polar o-phase (Pca21) ZrO<sub>2</sub> (011) film with 6 layers of metal ions and vacuum on both sides, polar axis c, 1×2 cell, with 1 × (O²⁻ added on the positive face and O²⁻ taken off on the negative face) per 76 Å² cell by one-shot HSE06 on r2SCAN+rVV10 orbitals and geometries (remark: not checked against measurements; the k-mesh can miss a band edge) => E<sub>vac</sub> − E<sub>CBM</sub>(bulk) at the positive polar face 1.52 eV, EA (bulk band edge, negative polar face) 1.22 eV
vacuum-separated Hf<sub>0.5</sub>Zr<sub>0.5</sub>O<sub>2</sub> (001) slab containing 6 cation layers and constructed from the monoclinic structure (space group P21/c), Hf and Zr in alternate planes, with 4 H2O taken up on each face per 27 Å² cell by r2SCAN+rVV10 (remark: not checked against measurements; some molecules are loosely bound and turn easily; sensitive to the arrangement of H; the k-mesh can miss a band edge) => electron affinity from the bulk band edge for the surface with the higher vacuum level 2.44 eV, electron affinity from the bulk CBM at the surface with the lower vacuum level 1.01 eV
vacuum-separated HfO<sub>2</sub> (011) slab containing 8 cation layers and constructed from the monoclinic structure (space group P21/c), at -3% biaxial strain, bare by HSE06 on r2SCAN+rVV10 geometries (remark: not checked against measurements; the k-mesh can miss a band edge) => bulk-referenced electron affinity (average of the two surfaces) 2.45 eV